{"compound": "NpAuLiTe3", "space_group": "No. 63", "method": "DFT-HSE06", "calculated band gap [eV]": 0.00}
{"compound": "Mn(PO4)F", "space_group": "P-1", "method": "r2SCAN+U", "calculated band gap [eV]": 0.76}
{"compound": "YMgCuAg", "space_group": "F-43m", "method": "DFT-r2SCAN", "calculated band gap [eV]": 0.00}
{"compound": "Sr4Se3S", "space_group": "No. 13", "method": "DFT-HSE06", "calculated band gap [eV]": 3.12}
{"compound": "AcCeBa2Se4", "space_group": "No. 10", "method": "DFT-HSE06", "calculated band gap [eV]": 0.00}
{"compound": "C6H8N4S", "space_group": "No. 15", "method": "DFT-HSE06", "calculated band gap [eV]": 3.90}
{"compound": "MoTa3Ca3N8", "space_group": "No. 166", "method": "DFT-HSE06", "calculated band gap [eV]": 0.00}
{"compound": "Cr2Ba2CsF11", "space_group": "No. 139", "method": "DFT-HSE06", "calculated band gap [eV]": 5.89}
{"compound": "Sn2OBrF", "space_group": "No. 67", "method": "DFT-HSE06", "calculated band gap [eV]": 2.41}
{"compound": "Na2MoO2F4·H2O", "space_group": "No. 19", "method": "DFT-HSE06", "calculated band gap [eV]": 5.35}
{"compound": "Y2TmRb3Se6", "space_group": "No. 12", "method": "DFT-HSE06", "remark": "4f levels left out", "calculated band gap [eV]": 2.76}
{"compound": "AuTeO4", "space_group": "No. 12", "method": "DFT-HSE06", "calculated band gap [eV]": 1.43}